DFT results

We ran DFT-PBEsol on LuPPt in P$\bar{6}$m2, No. 187 (r2SCAN structure) (remark: the lattice has imaginary phonons at 295 K in one or more functionals) and found that its ballistic conductance per unit area across the (0001) plane is 0.493 ×10¹⁵ S/m², its ballistic conductance per unit area across the (10$\bar{1}$0) plane is 0.425 ×10¹⁵ S/m², its ballistic conductance per unit area across the (11$\bar{2}$0) plane is 0.423 ×10¹⁵ S/m² and its ballistic conductance per unit area across the (10$\bar{1}$1) plane is 0.506 ×10¹⁵ S/m².

We ran rev-vdW-DF2 on Co(CH3CH(CH3)NC(CH3)NC(CH3)CH3)(iPr-amd) adsorbed on Co/Si-terminated CoSi(100) (iPr-amd: N,N'-diisopropylacetamidinate) (remark: some starts fell apart, so it may be short-lived) and found that its q$_{ads}$ (Bader) is -1.06 e, its change in work function due to adsorption of one adsorbate per 1.56 nm² is -1.62 eV and its highest harmonic wavenumber of the adsorbate is 3129 cm-1.

We ran ωB97M-V//ωB97X-D3(BJ) on the gas-phase dissociative ionization e⁻ + InMe2(NSi2H6) → InMe(NSi2H6) + CH3⁺ + 2 e⁻ (remark: not checked against measurements) and found that its E$_{th}$ (thermochemical, 0 K) is 12.48 eV.

We ran r2SCAN+rVV10 on an inhibitor layer of (dimethylamino)dimethyl(octyl)silane (bound by SiMe2(nOct)(NMe2) → SiC11H26N* + CH3*) on clean W(110) (1.48 nm² cell) (remark: this method missed its lab check on layers' densities and losses; this form may be reached only by further steps) and found that its reaction energy per added molecule from 0 to 0.7 per nm² is -3.66 eV, its reaction energy per added molecule from 0.7 to 1.3 per nm² is -2.85 eV and its reaction energy per added molecule from 1.3 to 2 per nm² is -1.23 eV.

We ran LAK on r2SCAN geometries on an O atom (bonded to 1 In, 1 Ga and 1 Zn at 1.81 to 2.17 Å) in amorphous phase of In-Ga-Zn-O with 1:3:2 cation stoichiometry (defect-free, quenched sample 7) (remark: such values missed their lab check; a learned potential made the glass) and found that its electric quadrupole coupling constant C_Q of the O-17 nucleus is 4.32 MHz.

When an H atom (neighbours Ga at 1.59 Å (which has 3 O); nearest O at 2.42 and 2.50 Å) at an O vacancy holding two H (charge +2; as one H on metal and a hydroxyl; the missing O was bonded to 2 In and 2 Ga; nearest metals Ga at 1.8 Å, Ga at 2.2 Å, In at 2.4 Å, In at 2.5 Å and Zn at 3.5 Å) in amorphous phase of In-Ga-Zn-O with 4:2:3 cation stoichiometry is calculated with LAK on r2SCAN geometries (remark: such values missed their lab check, which had only other elements; a learned potential made the glass), the ²H quadrupolar coupling constant (C_Q) is 0.070 MHz and the η$_{Q}$ is 0.05.

When N_O in amorphous In-Zn oxide (In:Zn = 2:1) (charge 0, with N bonded to Zn at 2.03 Å, In at 2.19 Å, In at 2.22 Å, In at 2.32 Å) is calculated with DFT-r2SCAN (remark: a learned potential made the glass), the Bader charge of that N is -1.24 e.

We ran harmonic transition-state theory on r2SCAN+rVV10//rev-vdW-DF2 on the elementary step C$_{2}$H$_{5}$* + * → CH$_{3}$CH* + H* on θ-CuAl$_{2}$(001) with Al termination (remark: the same calculation in rev-vdW-DF2 missed its lab check on barriers) and found that its log10 k$_{fwd}$ (s⁻¹) at 200 °C is -0.8, its log10 k$_{fwd}$ (s⁻¹) at 300 °C is 1.5, its log10 k$_{fwd}$ (s⁻¹) at 400 °C is 3.2 and its base-10 logarithm of the per-site reverse rate constant in s⁻¹ at 300 °C and unit coverages is 0.8.

When an unsupported 8-cation-layer ZrO$_{2}$ (100) slab cleaved from the tetragonal P42/nmc phase (indexed on a 3.6 × 3.6 × 5.2 Å cell, 1×2 cell, bare) is calculated with one-shot HSE06 on r2SCAN+rVV10 orbitals and geometries (remark: not checked against measurements; it may have no barrier to the lower form; only metastable), the γ$_{surf}$ (mean of both faces) is 1.46 J/m2 and the total energy relative to the bulk m-phase (P21/c) is 522.7 meV per cation.

We ran HSE06 on r2SCAN+rVV10 geometries on a freestanding (001)-oriented HfO$_{2}$ thin film 6 cation layers thick, cut from the ferroelectric orthorhombic Pca2_1 phase (polar axis c, with 1 × (OH⁻ added on the positive face and H⁺ added on the negative face) per 26 Å² cell) (remark: not checked against measurements; sensitive to the arrangement of H) and found that its vacuum level step across the film (positive-polarization side minus negative-polarization side) is 0.17 eV.

We ran r2SCAN+rVV10 on HfCl4 adsorbed on a full inhibitor layer of ethanol (bound by EtOH → C2H5O* + ½ H2; 4.2 per nm²) on bare Pt(111) (1.67 nm² cell) (remark: the reference layer relaxed to a lower form) and found that its shortest Cl–Pt distance between the molecule and the surface (Cl in the molecule, Pt in the surface) is 2.64 angstrom, its closest Hf···O contact, Hf of the molecule to O of an inhibitor is 2.23 angstrom, its Δz of the precursor's Hf from the undisturbed layer's top heavy atom, positive above it is 1.3 angstrom and its Bader charge of the adsorbate is 0.01 e.

When a vacancy of Hf next to interstitial H in HfZrO4 in Pc (an ordered alloy, in its lowest form at each charge) is calculated with DFT-HSE06 (remark: not checked against measurements), the relaxation volume for q = -1, E$_{F}$ at the VBM is 4.7 Å3, the charge-state -1 relaxation volume, Fermi level pinned to the conduction band edge is 3.0 Å3, the formation energy shift per percent of tensile biaxial (001) strain, q = -1, at E$_{F}$ = E$_{V}$ is -6 meV/% and the strain sensitivity of the charged-state formation energy at the VBM, q = -1, uniaxial tensile stress along [100], signed per unit tensile strain is 65 meV/%.